Calculated properties

- hydroxylated α-Al₂O₃(0001) surface with 15.3 bridging OH groups per nm², C atom (in a molecule with no bond to the surface; bonded to 2 H and 2 C) of intact adsorbed (3-aminopropyl)triethoxysilane, adsorbate coverage of 0.73 per nm²: r²SCAN ΔSCF on r²SCAN+rVV10 geometries (remark: its lab check passed, but had no case like this) C 1s binding energy (referenced to the vacuum level of the adsorbate-free surface, calibrated to one measured line) 290.02 eV